formula, system, functional, remark, result
a 6-atom W cluster on α-cristobalite SiO2(101) with 4.9 Si-H per nm², lowest heaped or upright form, r2SCAN+rVV10, "the heaped form may be barely stable, or a saddle", shortest W-W distance within the cluster 2.33 Å; shortest distance to a surface O atom 2.27 Å; net Bader charge on the cluster 0.17 e; net Hirshfeld spin moment on the cluster 0.1 μB; adhesion energy against the free cluster frozen in this shape (positive if bound) 1.61 eV
6-atom tungsten nucleus on the graphene surface, lowest flat-lying form, r2SCAN+rVV10, -, shortest W-W distance within the cluster 2.26 Å; shortest distance to a surface C atom 2.14 Å; net Bader charge on the cluster 2.27 e; net Hirshfeld spin moment on the cluster 2.6 μB; adhesion energy against the free cluster frozen in this shape (positive if bound) 3.44 eV